aqueous [Pt(C2H3O2)(H2O)3]⁺, square planar, singlet, ligand bound by 1 carboxyl O; ligand, in any protonation state: acetate by ωB97M-V/SMD//B3LYP-D4 with no outer waters => intrinsic atomic orbital charge on Pt 0.93 e, intrinsic atomic orbital charge on the acetate ligand -0.52 e, mean intrinsic atomic orbital charge per water ligand 0.20 e, intrinsic atomic orbital charge on the most positive H 0.456 e
gas-phase DEA channel ScCl3(NH3) + e⁻ → ScCl3⁻ + NH3 by ωB97M-V//ωB97X-D3(BJ) (remark: not checked against measurements) => thermochemical threshold energy at 0 K -0.36 eV
B2 C2 Y1 in P4/mbm, #127, crystal structure from r2SCAN by PBEsol => ballistic conductance per area (across the (001) plane) 0.555 ×10¹⁵ S/m², ballistic conductance per area (across the (100) plane) 0.500 ×10¹⁵ S/m², ballistic conductance per area (across the (110) plane) 0.503 ×10¹⁵ S/m², ballistic conductance per area (across the (101) plane) 0.514 ×10¹⁵ S/m², ballistic conductance per area (across the (111) plane) 0.516 ×10¹⁵ S/m²
F_i in a-Ga-Zn-O (Ga:Zn = 5:1), -1 charge state, F as fluoride coordinated to two Ga atoms at 2.08 and 2.13 Å by r2SCAN (remark: a learned potential made the glass) => highest harmonic wavenumber of the defect's atoms, with the host held 314 cm-1, Bader charge of that F -0.81 e
zinc-blende boron nitride, arsenic in an interstitial position (As_i) by HSE06 (remark: a lower state may be missing; the guest may have taken a host atom's site; this method missed its lab check) => highest stable charge 3 e, lowest stable charge -1 e
gaseous CH2I2, name: diiodomethane by ωB97M-V//ωB97X-D3(BJ) => I 5p share of the orbital emptied by vertical ionization 99 %, root-mean-square radius of the orbital emptied by vertical ionization 2.3 Å
bare TiN(100) slab, reaction RuCp2 → C10H9Ru* + H* (by C-H scission, on the surface's metal atoms; RuCp2 = bis(cyclopentadienyl)ruthenium) at a full inhibitor layer of trimethoxy(propyl)silane (bound by Si(nPr)(OMe)3 → SiC5H13O2* + CH3O*; 1.7 per nm²), simulation cell cross-section 1.78 nm² by rev-vdW-DF2//r²SCAN+rVV10 (remark: not checked against measurements) => reaction energy (from the separated reactants to the adsorbed products) 1.95 eV
gas-phase reaction Si(CH3)3(N(CH3)2) + SiF(OSiH3)3 → SiF(CH3)3 + Si(OSiH3)3(N(CH3)2), second reactant: a molecular model of a fluoride; surface modeled: silica by r²SCAN-D4//ωB97X-D3(BJ) (remark: not checked against measurements) => reaction enthalpy at 298 K -19.3 kJ/mol
gas-phase ion-pair formation e⁻ + WF5(SMe) → WF5⁻ + SMe⁺ + e⁻ by B2GP-PLYP-D3(BJ)//ωB97X-D3(BJ) (remark: not checked against measurements) => thermochemical threshold energy at 0 K 9.35 eV
H2O2 + Si(OH)3(N(SiH3)2) → Si(OH)3(OOH) + SiH3(NHSiH3) (in water), 1 M undissociated species in pure water, implicit solvent only by LC-ωPBE-D3(BJ)/SMD//B3LYP-D4 (remark: checked against only a few measurements) => Gibbs energy of reaction at 25 °C -8.1 kJ/mol
free pair of neutral carbon and barium atoms, head-on approach along the lowest potential curve found, at the stated c.m. energy by scalar-relativistic MP2 (remark: not checked against measurements) => distance of closest approach (at 1000 eV) 0.4404 Å, distance of closest approach (at 3000 eV) 0.2795 Å
amorphous InGaZnO4 with 6.9 OH per nm², Mo atom (in ClMoO2; bonded to 2 O and Cl, and to 2 O of the surface) of the adsorbed product of the step O-H* + MoO2Cl2 → O-MoO2Cl* + HCl, coverage 0.86 per nm² by r²SCAN ΔSCF on r²SCAN+rVV10 geometries (remark: its lab check passed, but had no case like this; one small patch, and a learned potential made the glass; the surface is metastable, as it has a lower form; its calibration, in a metal, may not carry over; the product may have lower forms; less sure, as electrons probably drifted into a level that the hole pulls down; functionals disagree widely; less sure for a transition metal in a compound) => core-level Mo 3d5/2 binding energy (from the vacuum level of the adsorbate-free surface, calibrated to one measured line) 237.40 eV